KMoO6Ta [Pm] by r²SCAN => calculated min. direct gap 2.25 eV
PbPt(CN)4 [P2/c] by r²SCAN => optical permittivity ε_opt 3.97
CH3NH3SnCl3 [Pm] by r2SCAN with spin-orbit coupling => fraction of the CBM spin texture along a single axis (r2SCAN) 88 %, CB-edge spin splitting Δc from r2SCAN 240 meV, fraction of the valence-band-edge spin texture along a single axis (r2SCAN) 61 %, valence-band-edge spin splitting calculated with r²SCAN 23 meV, r2SCAN Rashba coefficient αR at the CBM 1.63 eV Å
Li6BeSi2 [P3m1] by r²SCAN => density 1.47 g/cm³, E_coh 2.71 eV per atom, density of states at the Fermi level 0.143 per eV per atom
hexagonal GaInO3 [P63/mmc] by HSE06 => calculated bandgap energy 3.28 eV; vs measured: GaInO3 (β-Ga2O3 type, C2/m): band gap = 3.3 eV (approximate)
NbTa2 [I4/mmm], wavelength: 885, thickness: 10 by r²SCAN => a* value 5, b* -4, CIELAB chroma C*ab 7, flat-surface solar absorptance 32 %, luminous transmittance T_lum at a film thickness of 10 nm 36 %, photon-energy span of the hyperbolic band 0.00 eV
AlLiMgPd [F-43m] by PBEsol, harmonic => minimum PBEsol ω_opt at Γ (< 0 if imaginary) 176 cm-1, ω_max(Γ) (PBEsol, no NAC) 403 cm-1, lowest cell-doubling zone-boundary phonon frequency from PBEsol (imaginary frequencies given as negative) 88 cm-1, most negative phonon frequency (PBEsol, 0 if no imaginary modes) 0 cm-1, maximum lattice vibrational frequency at the PBEsol level 419 cm-1, average phonon wavenumber in GGA-PBEsol 234 cm-1
CLiN3Sn [R3m] by r2SCAN, averaged at 300 K => average hole effective mass 1.30 mₑ
Cr2PbSe4 [P2/m] by r²SCAN => maximum local moment m_max 2.99 Bohr magnetons, saturation magnetization 0.41 T, Fermi-level spin polarization magnitude 80 %, E(lowest non-FM order) − E(FM) 6 meV per magnetic atom
Cs2N12Sr [Cmcm] by r2SCAN with independent particles and HSE06's gap, where absorption reaches 1 per μm => photon energy at which the absorption coefficient reaches 1 μm⁻¹ 5.33 eV
α-Al2O3 [R-3c] by r2SCAN with independent particles and HSE06's gap, at 589 nm => refractive index n (λ = 589 nm) 1.72; vs measured: refractive index = 1.77 (sapphire, visible)
BiCsGe2O6 [Pm] by r²SCAN => optical permittivity ε_opt 3.37, min ω_opt(Γ) 29 cm-1, ω_max(Γ) with LO–TO splitting 901 cm-1